Simulation summary

| crystal | symmetry | system | functional | γ$_{surf}$ [J/m²] |
|---|---|---|---|---|
| Cu3Nb2O8 | P-1 | (112) surface, ending in O over O | r2SCAN | 0.79 |